Computed values

SrScO(AsO4) [C2/c, #15] by r2SCAN meta-GGA → clamped-ion dielectric permittivity ε(∞) 3.40, ionic dielectric constant 10.3, refractive index 1.85, refractive index anisotropy (Δn) 0.141, below-gap reflectance 0.088, electronic polarisability 11.7 Å³ per formula unit